Calculated properties

DD-PBE0 run on interstitial H in amorphous In-Zn oxide (In:Zn = 1:5), 150-atom sample no. 6, Fermi level at the conduction band minimum, against ½H2 (remark: a learned potential made the glass; not checked against measurements) finished: formation energy of the most favorable site in the +1 charge state = -0.71 eV, formation energy E_f at the most favorable site for charge -1, with the -1 state restricted to the hydride = 0.24 eV
HSE06 (relaxed in HSE06) run on oxygen vacancy in amorphous indium–zinc oxide (In:Zn atomic ratio 2:1), E_F at CBM, ½O2 as reference state, 168-atom structure no. 5 (remark: a learned potential made the glass; not checked against measurements) finished: formation energy of the most favorable site in the 0 charge state = 2.28 eV
HISS run on H interstitial in amorphous In-Ga-Zn-O (In:Ga:Zn = 1:2:1), E_F at CBM, ½H2 as reference state, 171-atom structure no. 7 (remark: a learned potential made the glass; not checked against measurements; includes a lasting rearrangement of the glass) finished: minimum formation energy across sites in the -1 charge state (O–H configuration with two electrons trapped nearby) = 0.07 eV
HISS run on H_i in a-InGaZnO4 (quench rate 3 K/ps), E_F at CBM, ½H2 as reference state, 168-atom structure no. 1 (remark: a learned potential made the glass; not checked against measurements; includes a lasting rearrangement of the glass) finished: minimum formation energy across sites in the -1 charge state (O–H configuration with two electrons trapped nearby) = 0.03 eV
r2SCAN run on interstitial H in amorphous In-Ga-Zn oxide (In:Ga:Zn = 4:2:3), 168-atom sample no. 2, Fermi level at the conduction band minimum, against ½H2 (remark: a learned potential made the glass; not checked against measurements; the trap may ionise in a larger cell) finished: minimum formation energy across sites in the -1 charge state (O–H configuration with two electrons trapped nearby) = 0.56 eV
HSE06 (relaxed in HSE06) run on H interstitial in amorphous In-Ga-Zn-O (In:Ga:Zn = 3:2:1), average over samples, Fermi energy at the conduction band bottom, with respect to ½H2 (remark: a learned potential made the glass; not checked against measurements) finished: formation energy of the most favorable site in the +1 charge state = -1.09 eV, formation energy E_f at the most favorable site for charge -1, with the -1 state restricted to the hydride = 0.76 eV
r2SCAN run on H_i in a-Ga-Zn-O (Ga:Zn = 2:1), E_F at CBM, ½H2 as reference state, 168-atom structure no. 8 (remark: a learned potential made the glass; not checked against measurements; includes a lasting rearrangement of the glass) finished: minimum formation energy across sites in the -1 charge state (O–H configuration with two electrons trapped nearby) = 0.02 eV
HSE06 (relaxed in HSE06) run on H_i in a-Ga-Zn-O (Ga:Zn = 1:2), E_F at CBM, ½H2 as reference state, 156-atom structure no. 4 (remark: a learned potential made the glass; not checked against measurements) finished: formation energy of the most favorable site in the +1 charge state = -0.72 eV, formation energy E_f at the most favorable site for charge -1, with the -1 state restricted to the hydride = 0.23 eV, minimum formation energy across sites in the -1 charge state (O–H configuration with two electrons trapped nearby) = 0.28 eV
HISS run on interstitial H in non-crystalline Ga2O3, E_F at CBM, ½H2 as reference state, 180-atom structure no. 2 (remark: a learned potential made the glass; not checked against measurements) finished: formation energy of the most favorable site in the +1 charge state = 0.38 eV, formation energy E_f at the most favorable site for charge -1, with the -1 state restricted to the hydride = -0.64 eV
HISS run on H_i in a-Ga-Zn-O (Ga:Zn = 1:5), E_F at CBM, ½H2 as reference state, 150-atom structure no. 1 (remark: a learned potential made the glass; not checked against measurements) finished: formation energy of the most favorable site in the +1 charge state = -0.57 eV, formation energy E_f at the most favorable site for charge -1, with the -1 state restricted to the hydride = -0.41 eV
HSE06 run on H interstitial in amorphous In-Ga-Zn-O (In:Ga:Zn = 1:1:4), E_F at CBM, ½H2 as reference state, 156-atom structure no. 1 (remark: a learned potential made the glass; not checked against measurements) finished: formation energy of the most favorable site in the +1 charge state = -0.91 eV, formation energy E_f at the most favorable site for charge -1, with the -1 state restricted to the hydride = 0.86 eV, minimum formation energy across sites in the -1 charge state (O–H configuration with two electrons trapped nearby) = 0.02 eV
r2SCAN run on interstitial H in amorphous In-Ga-Zn oxide (In:Ga:Zn = 5:1:3), 168-atom sample no. 2, Fermi level at the conduction band minimum, against ½H2 (remark: a learned potential made the glass; not checked against measurements; includes a lasting rearrangement of the glass) finished: minimum formation energy across sites in the -1 charge state (O–H configuration with two electrons trapped nearby) = 0.33 eV
HSE06 (relaxed in HSE06) run on interstitial H in amorphous In-Zn oxide (In:Zn = 1:2), 156-atom sample no. 5, Fermi level at the conduction band minimum, against ½H2 (remark: a learned potential made the glass; not checked against measurements; the trap may ionise in a larger cell; includes a lasting rearrangement of the glass) finished: minimum formation energy across sites in the -1 charge state (O–H configuration with two electrons trapped nearby) = 0.29 eV
HSE06 run on H interstitial in amorphous In-Ga-Zn-O (In:Ga:Zn = 10:1:1), E_F at CBM, ½H2 as reference state, 177-atom structure no. 1 (remark: a learned potential made the glass; not checked against measurements) finished: formation energy of the most favorable site in the +1 charge state = -1.88 eV, formation energy E_f at the most favorable site for charge -1, with the -1 state restricted to the hydride = 0.92 eV
HISS run on oxygen vacancy in amorphous indium–gallium oxide (In:Ga atomic ratio 1:1), E_F at CBM, ½O2 as reference state, 180-atom structure no. 4 (remark: a learned potential made the glass; not checked against measurements; corrected for the glass's own relaxation) finished: formation energy of the most favorable site in the +2 charge state = 3.41 eV
HSE06 run on H interstitial in amorphous In-Ga-Zn-O (In:Ga:Zn = 4:1:1), E_F at CBM, ½H2 as reference state, 174-atom structure no. 6 (remark: a learned potential made the glass; not checked against measurements) finished: formation energy of the most favorable site in the +1 charge state = -1.84 eV, formation energy E_f at the most favorable site for charge -1, with the -1 state restricted to the hydride = 0.84 eV
r2SCAN run on H interstitial in amorphous In-Ga-Zn-O (In:Ga:Zn = 1:3:6), average over samples, Fermi energy at the conduction band bottom, with respect to ½H2 (remark: a learned potential made the glass; not checked against measurements) finished: formation energy of the most favorable site in the +1 charge state = -0.95 eV, formation energy E_f at the most favorable site for charge -1, with the -1 state restricted to the hydride = 0.47 eV
DD-PBE0 run on H interstitial in amorphous In-Ga-Zn-O (In:Ga:Zn = 1:1:2), E_F at CBM, ½H2 as reference state, 162-atom structure no. 2 (remark: a learned potential made the glass; not checked against measurements) finished: formation energy of the most favorable site in the +1 charge state = -0.35 eV, formation energy E_f at the most favorable site for charge -1, with the -1 state restricted to the hydride = -0.15 eV
HSE06 (relaxed in HSE06) run on H_i in a-Ga-Zn-O (Ga:Zn = 1:1), E_F at CBM, ½H2 as reference state, 162-atom structure no. 3 (remark: a learned potential made the glass; not checked against measurements) finished: formation energy of the most favorable site in the +1 charge state = -0.50 eV, formation energy E_f at the most favorable site for charge -1, with the -1 state restricted to the hydride = -0.44 eV
HISS run on interstitial H in amorphous In-Ga-Zn oxide (In:Ga:Zn = 2:3:1), 174-atom sample no. 2, Fermi level at the conduction band minimum, against ½H2 (remark: a learned potential made the glass; not checked against measurements) finished: formation energy of the most favorable site in the +1 charge state = -0.99 eV, formation energy E_f at the most favorable site for charge -1, with the -1 state restricted to the hydride = -0.04 eV
HISS run on O-site vacancy in amorphous quaternary In–Ga–Zn–O, In:Ga:Zn = 2:1:1, E_F at CBM, ½O2 as reference state, 171-atom structure no. 8 (remark: a learned potential made the glass; not checked against measurements) finished: formation energy of the most favorable site in the +2 charge state = 2.65 eV, formation energy of the most favorable site in the 0 charge state = 2.69 eV
HISS run on H interstitial in amorphous In-Ga-Zn-O (In:Ga:Zn = 3:1:2), average over samples, Fermi energy at the conduction band bottom, with respect to ½H2 (remark: a learned potential made the glass; not checked against measurements) finished: formation energy of the most favorable site in the +1 charge state = -0.97 eV, formation energy E_f at the most favorable site for charge -1, with the -1 state restricted to the hydride = 0.34 eV
r2SCAN run on H interstitial in amorphous In-Ga-Zn-O (In:Ga:Zn = 2:1:3), E_F at CBM, ½H2 as reference state, 162-atom structure no. 2 (remark: a learned potential made the glass; not checked against measurements; includes a lasting rearrangement of the glass) finished: minimum formation energy across sites in the -1 charge state (O–H configuration with two electrons trapped nearby) = 0.16 eV
r2SCAN run on H interstitial in amorphous In-Ga-Zn-O (In:Ga:Zn = 2:2:1), E_F at CBM, ½H2 as reference state, 168-atom structure no. 5 (remark: a learned potential made the glass; not checked against measurements) finished: formation energy of the most favorable site in the +1 charge state = -1.37 eV, formation energy E_f at the most favorable site for charge -1, with the -1 state restricted to the hydride = 0.59 eV
DD-PBE0 run on H_i in a-In-Zn-O (In:Zn = 5:1), E_F at CBM, ½H2 as reference state, 174-atom structure no. 2 (remark: a learned potential made the glass; not checked against measurements) finished: formation energy of the most favorable site in the +1 charge state = -1.34 eV, formation energy E_f at the most favorable site for charge -1, with the -1 state restricted to the hydride = 0.95 eV, minimum formation energy across sites in the -1 charge state (O–H configuration with two electrons trapped nearby) = 0.23 eV
r2SCAN run on an O vacancy in amorphous In-Zn oxide (In:Zn = 1:1), 162-atom sample no. 5, Fermi level at the conduction band minimum, against ½O2 (remark: a learned potential made the glass; not checked against measurements; corrected for the glass's own relaxation) finished: formation energy of the most favorable site in the +2 charge state = 1.59 eV
DD-PBE0 run on H_i in a-In-Ga-O (In:Ga = 3:1), E_F at CBM, ½H2 as reference state, 180-atom structure no. 2 (remark: a learned potential made the glass; not checked against measurements) finished: formation energy of the most favorable site in the +1 charge state = -1.08 eV, formation energy E_f at the most favorable site for charge -1, with the -1 state restricted to the hydride = 0.59 eV, minimum formation energy across sites in the -1 charge state (O–H configuration with two electrons trapped nearby) = 0.00 eV
HSE06 run on H_i in a-In-Ga-O (In:Ga = 1:5), E_F at CBM, ½H2 as reference state, 180-atom structure no. 4 (remark: a learned potential made the glass; not checked against measurements; includes a lasting rearrangement of the glass) finished: minimum formation energy across sites in the -1 charge state (O–H configuration with two electrons trapped nearby) = -0.18 eV
DD-PBE0 run on an O vacancy in amorphous In2O3, 180-atom sample no. 6, Fermi level at the conduction band minimum, against ½O2 (remark: a learned potential made the glass; not checked against measurements; corrected for the glass's own relaxation) finished: formation energy of the most favorable site in the +2 charge state = 1.79 eV
HSE06 (relaxed in HSE06) run on H_i in a-In-Zn-O (In:Zn = 1:3), E_F at CBM, ½H2 as reference state, 153-atom structure no. 2 (remark: a learned potential made the glass; not checked against measurements; includes a lasting rearrangement of the glass) finished: minimum formation energy across sites in the -1 charge state (O–H configuration with two electrons trapped nearby) = 0.47 eV
HSE06 run on O-site vacancy in amorphous quaternary In–Ga–Zn–O, In:Ga:Zn = 5:1:6, E_F at CBM, ½O2 as reference state, 162-atom structure no. 7 (remark: a learned potential made the glass; not checked against measurements; corrected for the glass's own relaxation) finished: formation energy of the most favorable site in the +2 charge state = 1.41 eV
HSE06 (relaxed in HSE06) run on H interstitial in amorphous In-Ga-Zn-O (In:Ga:Zn = 2:1:2), E_F at CBM, ½H2 as reference state, 161-atom structure no. 5 (remark: a learned potential made the glass; not checked against measurements) finished: formation energy of the most favorable site in the +1 charge state = -1.29 eV, formation energy E_f at the most favorable site for charge -1, with the -1 state restricted to the hydride = 0.56 eV